DFT results

Crystal; Space group; Functional; Result
orthorhombic TiGd2O5; -; r2SCAN shifted to the HSE06 gap; "photon energy at which the direct absorption coefficient reaches 1 μm⁻¹ 5.28 eV; theoretical absorption onset relative to the band gap 0.13 eV; photon energy at which the direct absorption coefficient reaches 10 μm⁻¹ 5.51 eV; direct-transition absorption coefficient α(589 nm) 0.00 per μm; ideal PCE at 0.5 μm absorber thickness (direct transitions only) 0.0 %"
monoclinic Al2Ni4Zr3; C2/m, #12; DFT-r2SCAN; "unscreened Drude plasma frequency ħω_p 3.28 eV; lowest of the three principal unscreened plasma energies 2.61 eV; ħω of the lowest plasmon 15.46 eV; localized surface plasmon resonance quality factor −ε1/ε2 at 633 nm 0.14; solar absorptance at zero transmittance 41 %; T_lum (film thickness 10 nm) 25 %"
Hf3Pt4Sb4; I-42m; DFT-r2SCAN; cell volume per atom 22.9 A^3/atom
rhombohedral Sn6AgNi; R-3, #148; DFT-r2SCAN; "real part of the dielectric constant at a wavelength of 633 nm -28; optical dielectric constant (imaginary part, 633 nm) 28"
Ni5(SeO3)4Cl2; P-1; r2SCAN+U; "dNN(Se–O) 1.66 Å; dNN(Ni–O) 2.00 Å; dNN(Ni–Cl) 2.33 Å"
Hf2NiPd; C2/m; DFT-r2SCAN; "width of the hyperbolic frequency range 0.00 eV; average interband ε₂ between 800 and 2500 nm 46"
CaHCl2; C2/m; r2SCAN+rVV10; "density of states effective mass for electrons 2.3 mₑ; conduction-band effective DOS at 300 K 8.8e+19 cm^-3; energy distance from the lowest conduction band to the next 0.13 eV; mh 3.4 mₑ; effective hole mass for density of states calculations 5.9 mₑ; NV (300 K) 3.6e+20 cm^-3"
Cs3Pm2YS6; C2/m; r2SCAN+rVV10; "effective electron mass in the b direction 0.46 mₑ; conduction-band effective mass along a 0.46 mₑ; effective electron mass along c* 0.59 mₑ"
orthorhombic Zn3Cu; Cmcm, #63; DFT-r2SCAN; "unscreened Drude plasma frequency ħω_p 9.01 eV; lowest of the three principal unscreened plasma energies 8.96 eV; ħω of the lowest plasmon 12.30 eV; solar absorptance at zero transmittance 25 %; T_lum (film thickness 10 nm) 16 %; width of the hyperbolic frequency range 0.00 eV"
Hf3ZrGe2; Fmm2; DFT-r2SCAN; DOS at EF with SOC 0.42 per eV per atom
orthorhombic La3Se2S; Immm, #71; r2SCAN+rVV10; "number of electrons in occupied 5d states per La atom 2.1; number of electrons in occupied 4f states per La atom 0.2; band center ε_4f − EF of occupied La states -2.31 eV; number of electrons in occupied 4p states per Se atom 4.4; band center ε_4p − EF of occupied Se states -4.43 eV; number of electrons in occupied 3p states per S atom 4.5"
monoclinic La6Ge2PN; P2_1/c, #14; r2SCAN+rVV10; "dNN(La–N) 2.61 Å; dNN(La–P) 2.91 Å; dNN(La–Ge) 3.10 Å"
monoclinic NpPb2Cs2S6; C2/m, #12; r2SCAN+rVV10; net magnetization 0.00 μB per atom
tetragonal PdRhFe; I4mm, #107; r2SCAN + SOC; "magneto-crystalline anisotropy energy density K_MCA 1.37 MJ/m³; MAE 0.36 meV per magnetic atom; μ₀H_K 2.8 T; magnetic hardness parameter 1.06; upper limit of the energy product 304 kJ/m³; spin contribution to the magnetization 1.24 T"
monoclinic C2H3O7PU; P2_1/c, #14; r2SCAN+rVV10; "dNN(H–O) 1.01 Å; dNN(H–C) 1.09 Å; dNN(C–O) 1.23 Å; dNN(P–O) 1.51 Å; dNN(U–O) 1.77 Å"
tetragonal Zn5HfMg4; P4/mmm, #123; DFT-r2SCAN; cell volume per atom 17.3 A^3/atom